Calculated properties

We ran GGA-PBEsol on the (100) surface of OsK₂CsO₄ [I-4m2, No. 119] (12.8 Å thick film) and found that its calculated band gap is 0.0 eV. We ran r2SCAN+D3(BJ) on the (110) surface of In₃AuZr₄ [P4/mmm, No. 123] (6.6 Å thick film) and found that its calculated band gap is 0.0 eV. When ZnHg₂O₃ [Cmc2₁, No. 36] is calculated with MACE-MPA-0+D3(BJ) (machine-learned potential), the formation energy is -0.8 eV/atom. We ran mBEEF on a Pb-on-In substitution (Pb(In)) in ordered In₀.₅Ga₀.₅BP₂ [Amm2, No. 38] (1/4 substitution) (remark: doubtful: it includes the strain energy of another functional's geometry) and found that its substitution energy is 2.1 eV. We ran GAM on Ru₄Nb₄C₃N [I4mm, No. 107] and found that its volume is 12 Å³/atom. When Cd₆Se₄TeS [C222, No. 21] is calculated with EV93, the electron effective mass is 0.12 m_e. When a neutral P interstitial in In4PAsSb2 [I-42m] (32-atom cell, from the pure elements) is calculated with HSE (remark: doubtful), the formation energy is 2.5 eV. We ran DFT-LDA on the (100) surface of Ag₃PSe₄ [Pmn2₁, No. 31] (7.8 Å thick film) and found that its electron affinity is 4.4 eV.